compound  system  method  remark  result
AbA-BcB-AbA-stacked 3-layer MoS₂  stacking notation starts at the bottom, capitals mark anions  rev-vdW-DF2  not checked against measurements  lattice constant (fixed at the lone layer's) 3.163 Å; interlayer binding energy (per interface) 22.62 meV/Å²; electrostatic potential step (vacuum above minus below) 0.0 mV; out-of-plane 2D polarization (positive upward) 0.000 pC/m
R-stacked bilayer BN switching from Ab Bc to Ab Ca stacking by interlayer sliding  at 8 GPa vertical pressure, sites listed from the bottom up, capitals for anions  optB86b-vdW  not checked against measurements  lattice constant (fixed at the lone layer's) 2.510 Å; change in the electrostatic potential step (vacuum above minus below) -673.9 mV; switchable 2D polarization (half the magnitude of the change in the vertical dipole per area) 2.983 pC/m; 2D elastic constant C11 of one layer 289.3 N/m; 2D elastic constant C12 of one layer 63.8 N/m
5L-WS₂ in the AbA/BaB/AcA/CbC/BcB stacking configuration  stacking notation starts at the bottom, capitals mark anions  rev-vdW-DF2  not checked against measurements  lattice constant (fixed at the lone layer's) 3.170 Å; interlayer binding energy (per interface) 22.71 meV/Å²; electrostatic potential step (vacuum above minus below) -122.4 mV; out-of-plane 2D polarization (positive upward) -1.084 pC/m
parallel bilayer of MoSe2 on WSe2 sliding from AbA BcB to AbA CaC stacking  stacking listed bottom to top, anions in uppercase, layers strained to a common in-plane lattice constant  r2SCAN+rVV10  not checked against measurements  lattice constant 3.303 Å; biaxial strain of the WSe2 layer -0.01 %; biaxial strain of the MoSe2 layer 0.01 %; change in the electrostatic potential step (vacuum above minus below) 95.5 mV; switchable 2D polarization (half the magnitude of the change in the vertical dipole per area) 0.423 pC/m; interlayer binding energy (in AbA BcB stacking) 21.28 meV/Å²
a 3-layer stack of InSe in AbbA CaaC AccA stacking  sites lettered from the bottom, anions in capitals  r2SCAN+rVV10  -  lattice constant (fixed at the lone layer's) 4.005 Å
an α-In2Se3-type monolayer of In2Se3  at +1% biaxial strain, relaxed from a polar start, fourfold metal below and sixfold above  DFT-LDA  not checked against measurements  lattice constant 4.024 Å; thickness between its outer atomic planes 6.65 Å; height of the middle anion above the metals' mean 0.434 Å; out-of-plane 2D polarization (positive upward) -11.06 pC/m; electrostatic potential step (vacuum above minus below) -1.249 V; mean in-plane 2D stress (positive if tensile) 0.96 N/m
anti-aligned bilayer PtSe₂ under interlayer sliding (initial stacking AbC AcB, final stacking AbC BaC)  at 4 GPa vertical pressure, sites listed from the bottom up, capitals for anions  rev-vdW-DF2  not checked against measurements  lattice constant (fixed at the lone layer's) 3.713 Å; change in the electrostatic potential step (vacuum above minus below) -242.5 mV; switchable 2D polarization (half the magnitude of the change in the vertical dipole per area) 1.074 pC/m; 2D elastic constant C11 of one layer 71.7 N/m; 2D elastic constant C12 of one layer 19.9 N/m
4-layer-thick MoSe₂ film with an AbA/CaC/AbA/BaB layer sequence  stacking notation starts at the bottom, capitals mark anions  optB86b-vdW  not checked against measurements  lattice constant (fixed at the lone layer's) 3.291 Å; interlayer binding energy (per interface) 25.09 meV/Å²; electrostatic potential step (vacuum above minus below) -0.1 mV; out-of-plane 2D polarization (positive upward) -0.001 pC/m
a parallel bilayer of WSe2 sliding from AbA BcB to AbA CaC stacking  at -4% biaxial strain, sites lettered from the bottom, anions in capitals  DFT-LDA  not checked against measurements  lattice constant (fixed at the lone layer's with this strain) 3.122 Å; change in the electrostatic potential step (vacuum above minus below) 91.1 mV; switchable 2D polarization (half the magnitude of the change in the vertical dipole per area) 0.403 pC/m; sliding barrier 14.90 meV per unit cell; sliding barrier per area 1.765 meV/Å²; peak interlayer shear stress 499 MPa
anti-aligned bilayer HfSe₂ under interlayer sliding (initial stacking AbC AcB, final stacking AbC BaC)  at 4 GPa vertical pressure, sites listed from the bottom up, capitals for anions  rev-vdW-DF2  not checked against measurements  lattice constant (fixed at the lone layer's) 3.734 Å; change in the electrostatic potential step (vacuum above minus below) -207.7 mV; switchable 2D polarization (half the magnitude of the change in the vertical dipole per area) 0.920 pC/m; 2D elastic constant C11 of one layer 72.4 N/m; 2D elastic constant C12 of one layer 13.2 N/m
a stack of MoS2, WS2 and WS2 (bottom to top) in AbA CaC AbA stacking  sites lettered from the bottom, anions in capitals, strained to a common lattice  r2SCAN+rVV10  not checked against measurements  lattice constant 3.173 Å; biaxial strain of the MoS2 layer 0.05 %; biaxial strain of the WS2 layer -0.02 %; interlayer binding energy (per interface) 21.97 meV/Å²; electrostatic potential step (vacuum above minus below) 32.9 mV; out-of-plane 2D polarization (positive upward) 0.291 pC/m
4-layer stack of H-MoTe2 in AbA CaC AbA BcB stacking  stacking notation starts at the bottom, capitals mark anions  optB86b-vdW  not checked against measurements  lattice constant (fixed at the lone layer's) 3.518 Å; interlayer binding energy (per interface) 24.87 meV/Å²; electrostatic potential step (vacuum above minus below) -57.0 mV; out-of-plane 2D polarization (positive upward) -0.505 pC/m